Computed values

Si2GeSn in P-3m1, neutral point defect V_{Si} (next to 1 Ge and 3 Sn), relative to the pure elements, supercell of 32 atoms by LDA (remark: doubtful: it includes the strain energy of another functional's geometry) → formation enthalpy 1.7 eV
Ga5InP4As2 in Pm, neutral point defect V_{Ga} (site 3 of 5), relative to the pure elements, supercell of 24 atoms by r2SCAN → formation enthalpy 3.4 eV
Hf8CN7 in P2/m, neutral point defect V_{N} (site 3 of 5), relative to the pure elements, supercell of 32 atoms by OFR2 (remark: doubtful: it includes the strain energy of another functional's geometry) → formation enthalpy 3.9 eV
SnAgCsCl6 in P312, neutral point defect V_{Cl}, relative to the pure elements, supercell of 27 atoms by HSE06 → formation enthalpy 2.0 eV
CsCl-type CaPd in Pm-3m, neutral H interstitial, 32-atom cell, Ca-rich by SG4 (remark: doubtful: it includes the strain energy of another functional's geometry) → formation enthalpy -0.6 eV
Ga8N7P in Cm, neutral N vacancy (site 3 of 5), 32-atom cell, from the pure elements by PBEsol → formation enthalpy 3.0 eV
ZrLaTe3 in C2/m, neutral point defect V_{Zr}, relative to the pure elements, supercell of 30 atoms by LDA (remark: doubtful: it includes the strain energy of another functional's geometry) → formation enthalpy 2.2 eV
Pt5ZrAs in P4/mmm, neutral point defect Pt_{i}, relative to the pure elements, supercell of 28 atoms by HSE06 (remark: doubtful: it includes the strain energy of another functional's geometry) → formation enthalpy 2.2 eV
HgScCsF6 in P312, neutral point defect Kr_{i}, relative to the pure elements, supercell of 27 atoms by r2SCAN → formation enthalpy 0.7 eV
CaBa5 in P4/mmm, neutral point defect He_{i}, supercell size: 24 atoms, chemical potential limit: Ca-rich by PET-MAD-S 1.6 (machine-learned potential) → formation enthalpy 0.8 eV
Sr2Zn4InAl3 in P-4m2, neutral Zn vacancy (site 2 of 3), 30-atom cell, from the pure elements by rev-vdW-DF2 (remark: doubtful: it includes the strain energy of another functional's geometry) → formation enthalpy 1.1 eV
NbBaAs in P4/nmm, neutral point defect V_{Ba}, relative to the pure elements, supercell of 24 atoms by HSE06 (remark: doubtful: it includes the strain energy of another functional's geometry) → formation enthalpy 2.2 eV
Ir3La8Te4Se in R-3m, neutral point defect V_{La} (next to 3 Ir and 3 Te), relative to the pure elements, supercell of 32 atoms by PET-OMAD-S (machine-learned potential) → formation enthalpy 3.9 eV
Ti5Pt3 in P63/mcm, neutral Ti vacancy (8-fold site), 32-atom cell, Ti-rich by PBEsol → formation enthalpy 1.7 eV
Ge2Si2C in Cm, neutral point defect V_{Ge} (next to 1 C), relative to the pure elements, supercell of 50 atoms by SevenNet-0 (machine-learned potential) → formation enthalpy 1.2 eV
Mg2CdTeO6 in R3, neutral Mg vacancy (site 2 of 2), 40-atom cell, from the pure elements by r2SCAN → formation enthalpy 9.6 eV